At the r2SCAN meta-GGA level, Ga<sub>8</sub>NiMg<sub>2</sub> [No. 65] shows a unit-cell edge length a of 5.842 Å, a cell length b of 5.844 Å and a unit cell dimension c of 10.81 Å.
At the HSE06 hybrid DFT level, a (001)-oriented slab of Sr<sub>2</sub>NF (about 13 Å thick, with H for the outermost F) shows a calculated min. direct gap of 1.945 eV.
According to DFT (PBEsol), the (001) IrPTe surface [No. 198] (6.0 Å film) has an ionisation energy of 4.9 eV.
According to r2SCAN meta-GGA, the (110) Au<sub>2</sub>MnMg surface [No. 123] (4.5 Å film) has a work function of 4.1 eV.
At the HSE06 hybrid DFT level, Hf<sub>2</sub>SrBa<sub>3</sub>Se<sub>8</sub> [No. 6] shows an average distance from Ba to its 6 nearest neighbors of 3.357 Å and an average distance from Sr to its 6 nearest neighbors of 3.268 Å.
According to SCAN+rVV10, Ni3Si [Pm-3m] has a N(E) within ~0.4 eV of E<sub>F</sub> of 0.583 states/eV per atom.
At the HSE06 hybrid DFT level, a vanadium atom occupying a Nb lattice site (site 1 of 2) in Mo<sub>4</sub>Nb<sub>3</sub>Ti [No. 47] (1 in 12) (remark: doubtful: the cells may differ in a second way, such as a distortion that only some of them made, so their differences needn't come from the stated change) shows a N(E) within ~0.4 eV of E<sub>F</sub> of 0.816 states/eV per atom.
According to BEEF-vdW, GaInMo<sub>2</sub>O<sub>8</sub> [No. 44] (remark: doubtful: it includes the strain energy of another functional's geometry) has a mixing enthalpy with respect to I41md MoGaO<sub>4</sub> and I41md MoInO<sub>4</sub> of 12.24 meV atom⁻¹.
At the vdW-DF2 level, Ta substituting for V in Ti2VMo5 [I4/mmm] (1 in 4) (remark: doubtful: it includes the strain energy of another functional's geometry) shows a substitution energy E<sub>sub</sub> of -0.2 eV.
According to r2SCAN meta-GGA, a neutral Al vacancy in BeGaAlSe4 [I-4] (56-atom cell) has a net spin magnetization integrated over the cell of 3 μB and a largest on-site spin moment of 0.336 μB.
According to r²SCAN+D4, a N atom occupying an O lattice site in Cu<sub>2</sub>AgO<sub>4</sub> [No. 15] (1 in 16) has a N(E) within ~0.4 eV of E<sub>F</sub> of 0.343 states/eV per atom.
At the mBEEF level, the (100) InPd<sub>3</sub> surface [No. 59] (9.2 Å film) shows a N(E) within ~0.2 eV of E<sub>F</sub> of 0.484 states/eV per atom.
According to r²SCAN+D3(BJ), a sheet of Zr2S3Se [Pmn21] (2 layers) has a cleavage energy of 0.3 J m⁻².
According to vdW-DF-C09, ZnNiCoTi [No. 119] (remark: doubtful: it includes the strain energy of another functional's geometry) has a ΔE<sub>f</sub> of -0.4 eV atom⁻¹.
At the r²SCAN+rVV10 level, Rb2Sc2Bi2Se [I4/mmm] shows a N(E) within ~0.4 eV of E<sub>F</sub> of 0.249 states/eV per atom.
At the GW (G₀W₀@r²SCAN) level, a Sn atom occupying a Ge lattice site (site 2 of 2) in Ge<sub>2</sub>Si<sub>5</sub> [No. 119] (12.5% Sn) shows a calculated largest E<sub>g</sub> near the Fermi energy of 0.821 eV and a calculated HOMO-LUMO energy gap ΔE<sub>HL</sub> of 0.821 eV.
According to OFR2, the (010) Ti<sub>5</sub>Ge surface [No. 65] (6.4 Å film) has a work function of 4.4 eV.
At the HSE06 hybrid DFT level, a S atom occupying a P lattice site in Y<sub>6</sub>SbP<sub>2</sub>Se<sub>3</sub> [No. 2] (1 in 6) shows a N(E) within ~0.4 eV of E<sub>F</sub> of 0.287 states/eV per atom.
According to r²SCAN+SOC, GaMg<sub>2</sub>Rh<sub>3</sub> [No. 123] has a N(E) within ~0.4 eV of E<sub>F</sub> of 0.405 states/eV per atom.
According to DFT (PBEsol), the (100) surface of Sr2AgAl [P21/m] (11.9 Å film) has a surface energy γ of 0.5 J m⁻².
At the r2SCAN meta-GGA level, Sr3Zn2Sn2 [Immm] shows a cell volume per atom of 31 Å^3/atom.
According to r²SCAN+SOC, a Cl atom occupying a Se lattice site in ZnCdSSe [No. 31] (1 in 8) (remark: doubtful: it includes the strain energy of another functional's geometry) has a substitution energy E<sub>sub</sub> of 1.1 eV.
At the HSE06 hybrid DFT level, the (110) RuO<sub>2</sub> surface [No. 12] (9.0 Å film) (remark: doubtful: it includes the strain energy of another functional's geometry) shows a surface energy γ of 1.6 J m⁻².
According to DFT-LDA, the (010) PdAg<sub>2</sub>F<sub>4</sub> surface [No. 14] (8.7 Å film) has an ionisation energy of 6.2 eV.
According to HSE06 hybrid DFT, the (100) surface of TaCo4Ga3 [I4/mmm] (8.2 Å film) has a N(E) within ~0.2 eV of E<sub>F</sub> of 0.276 states/eV per atom, a spin polarization near E<sub>F</sub> of -11.54 % and a largest on-site spin moment of 1.691 μB.
At the rVV10 level, a neutral vacancy on the Pd sublattice (next to 1 Se and 5 Te) in Pd<sub>2</sub>Te<sub>3</sub>Se [No. 4] (24-atom cell) shows a calculated HOMO-LUMO energy gap ΔE<sub>HL</sub> of 0.000 eV.
According to PET-OMat-S (machine-learned potential), CrMoAs<sub>2</sub>P<sub>2</sub> [No. 8] has a shear modulus (VRH average) of 91.41 GPa, an isotropic Young's modulus in the Voigt–Reuss–Hill (VRH) scheme of 225.0 GPa, a highest zone-center phonon frequency of the computed cell of 387.7 cm-1, a mixing enthalpy with respect to Cm MoCrAs<sub>4</sub> and Cm MoCrP<sub>4</sub> of 12.29 meV atom⁻¹, a polycrystalline Poisson's ratio ν (Hill average) of 0.231 and a polycrystalline longitudinal sound velocity of 6.264 km s⁻¹.
At the HISS+SOC level, the (11-20) Bi<sub>2</sub>CuCs<sub>5</sub> surface [No. 166] (16.1 Å film) shows an ionisation energy of 2.1 eV.
At the HISS level, Hg substituting for Ga in Mn2Zn5Ga [Pbam] (1 in 4) shows a N(E) within ~0.4 eV of E<sub>F</sub> of 0.289 states/eV per atom, a spin polarization near E<sub>F</sub> of -33.72 %, a net spin magnetization integrated over the cell of 28.44 μB and a largest on-site spin moment of 4.061 μB.
According to DFT (PBEsol), a H atom occupying an O lattice site (site 3 of 6) in delta′-SrSiO<sub>3</sub> (1 in 24) has a net spin magnetization integrated over the cell of 1 μB and a largest on-site spin moment of 0.095 μB.
At the HSE06 hybrid DFT level, the (010) Cd<sub>3</sub>Se<sub>2</sub>Te surface [No. 43] (19.8 Å film) shows an average nearest-neighbour interatomic distance of 2.669 Å, a film thickness (nucleus to nucleus) of 18.22 Å and a shortest interatomic distance of 2.585 Å.
At the HSE06 hybrid DFT level, the (10-10) SnZnF<sub>6</sub> surface [No. 148] (6.0 Å film) (remark: doubtful: it includes the strain energy of another functional's geometry) shows a surface energy γ of 0.5 J m⁻².